1. Y2Pt6Si in R-3m, no. 166: PET-MAD-S 1.6 (machine-learned potential) C44 43.18 GPa, Poisson's ratio (Voigt–Reuss–Hill average) 0.366, longitudinal acoustic velocity (polycrystalline average) 3.924 km s⁻¹, S-wave velocity of the polycrystalline material 1.805 km s⁻¹, ΘD (elastic) 232.1 K
2. FePt2Ni in I-4m2, no. 119, (100) surface, 9.3-Å-thick slab: HSE06 calculated bandgap 0.00 eV
3. Cu2CoBr4 in I-42m, no. 121: HSE06 calculated bandgap 2.78 eV
4. Li2PbGeSe4 in I-42m, no. 121: r2SCAN volume 24.0 Å^3/atom
5. BiInMn2O6 in R3, no. 146: r²SCANh (remark: doubtful: the cell isn't fully relaxed) calculated largest energy gap near the Fermi level 1.228 eV, calculated energy gap between occupied and unoccupied states 1.228 eV, largest local magnetic moment (spin contribution) 4.248 Bohr magnetons
6. Sc2O in I41/amd, no. 141, (101) surface, 11.9-Å-thick slab: SCAN+rVV10 calculated bandgap 0.00 eV
7. Mg2Cd3S3Se2 in R3m, no. 160: PBEsol C13 38.84 GPa, C33 89.04 GPa, C44 14.34 GPa, Poisson's ratio (Voigt–Reuss–Hill average) 0.363, longitudinal acoustic velocity (polycrystalline average) 4.280 km s⁻¹, S-wave velocity of the polycrystalline material 1.982 km s⁻¹
8. PtCu3 in R-3m, (11-20) surface, 6.6 Å film: r2SCAN surface energy σ 1.87 J m-2